DFT results

According to the study of adsorption in HSE06+D4 (starting from r²SCAN's structures), the (0001) surface of La12RuIr6 in R-3 has a carbon adsorption energy E<sub>ads</sub> at the HSE06-D4 level of 2.67 eV, an E<sub>ads</sub> of CH<sub>3</sub> (HSE06+D4) of 0.37 eV and an E<sub>ads</sub>(C) − E<sub>ads</sub>(CH<sub>3</sub>) (HSE06+D4) of 2.30 eV.